Simulation summary

Within r²SCAN, AlNi₂Mg₂ in No. 71 is found to have a reflectance (λ = 450 nm) of 52 %, a reflectance (λ = 550 nm) of 56 %, a reflectance (λ = 633 nm) of 58 % and a reflectance (λ = 650 nm) of 58 %.
Ni₃Lu₂Si₅ in No. 72 was studied in r²SCAN, where its reflectance (λ = 450 nm) equals 49 %, its reflectance (λ = 550 nm) equals 48 %, its reflectance (λ = 633 nm) equals 48 % and its reflectance (λ = 650 nm) equals 49 %.
Hf₆C₂N₃ in No. 162 was studied in r²SCAN, where its reflectance (λ = 450 nm) equals 38 %, its reflectance (λ = 550 nm) equals 43 %, its reflectance (λ = 633 nm) equals 46 % and its reflectance (λ = 650 nm) equals 47 %.
In₃Se in No. 44 was studied in r2SCAN+rVV10, where its reflectance (λ = 450 nm) equals 62 %, its reflectance (λ = 550 nm) equals 56 %, its reflectance (λ = 633 nm) equals 56 % and its reflectance (λ = 650 nm) equals 56 %.